Calculated properties

Formula & Space group & Case & Method & Remark & Typical spacing from one titanium atom to the closest other titanium atom [Å] & Typical distance d(Ti–Ni) to the closest Ni atom [Å] & Typical distance d(Ti–Si) to the closest Si atom [Å] & Typical spacing from one nickel atom to the closest other nickel atom [Å] & Typical distance d(Ni–Si) to the closest Si atom [Å] & Typical spacing from one silicon atom to the closest other silicon atom [Å] \\
\hline
orthorhombic NiSi & Pnma, no. 62 & randomly placed Ti atoms on Ni sites, defect-to-lattice-site ratio 6.2:100, corresponding to 12% of the nickel positions & GGA-PBEsol & a cell changed shape, which a film might not allow & 3.36 & 2.62 & 2.45 & 2.64 & 2.28 & 2.58 \\